{"formula": "Sc₈SnSb₅", "sg": "I4̄, tetragonal", "case": "neutral Ar interstitial, simulation box of 28 atoms", "xc": "HSE06 hybrid DFT", "mean density of states in a window of roughly ±0.4 eV centred on E_F [states/eV per atom]": 0.713}
{"formula": "TaB2", "sg": "P-3m1", "case": "Ba substituting for Ta, 1 in 18", "xc": "DFT (PBEsol)", "mean density of states in a window of roughly ±0.4 eV centred on E_F [states/eV per atom]": 0.300}
{"formula": "TaMo₅W₃", "sg": "Imm2, orthorhombic", "xc": "DFT-LDA", "mean density of states in a window of roughly ±0.4 eV centred on E_F [states/eV per atom]": 0.501}
{"formula": "TiHf₂NbTe₈", "sg": "P1, triclinic", "xc": "DFT-LDA", "mean density of states in a window of roughly ±0.4 eV centred on E_F [states/eV per atom]": 0.515}
{"formula": "La₂Rh₃Ge", "sg": "P6₃/mmc, hexagonal", "case": "substitutional Al on the Ge site, 1 of 6 replaced", "xc": "r2SCAN meta-GGA", "mean density of states in a window of roughly ±0.4 eV centred on E_F [states/eV per atom]": 0.615}
{"formula": "Ga₄AlN₂P₃", "sg": "R3m, rhombohedral", "case": "substitutional Si on the Ga site (site 3 of 4), 1 of 12 replaced", "xc": "r2SCAN meta-GGA", "mean density of states in a window of roughly ±0.4 eV centred on E_F [states/eV per atom]": 0.116}
{"formula": "HfZrTiN₃", "sg": "P2/m, monoclinic", "case": "neutral Zr antisite on the Ti site (site 2 of 2), simulation box of 24 atoms", "xc": "r2SCAN meta-GGA", "mean density of states in a window of roughly ±0.4 eV centred on E_F [states/eV per atom]": 0.332}
{"formula": "Sr5Ge3", "sg": "I4/mcm", "xc": "r2SCAN meta-GGA", "mean density of states in a window of roughly ±0.4 eV centred on E_F [states/eV per atom]": 0.422}